DFT results

When a (010) slab of magnesium copper antimonide (Mg5Cu3Sb5) (space group Imm2) is calculated with DFT-r2SCAN, the γ_surf is 0.60 J/m².

When a (110) slab of calcium yttrium silicide (CaYSi2) (space group Pmn21) is calculated with DFT-r2SCAN, the γ_surf is 0.99 J/m².

We ran our DFT code (r2SCAN) on CdTe with 10^20.7 silver dopant atoms per cubic centimetre, synthesized at 300 °C with the anion share set to 1 and found that its log10 of the p-type carrier density in 1/cm³ is 19.87, its log10 concentration at the solubility limit (at./cm³) is 19.29 and its supersaturation in energy terms is 0.180 eV.

When a 20 µm thick 2H-GaN layer with a doping concentration of 2 × 10¹⁵ cm⁻³ is calculated with VASP (PBE), the breakdown voltage (BV) is 2610 V, the log₁₀ tunnelling current density at breakdown is -3.33 A/cm², the electric field at αn = 10⁴ cm⁻¹ is 2.46 MV/cm and the Eth,h is 3.05 eV.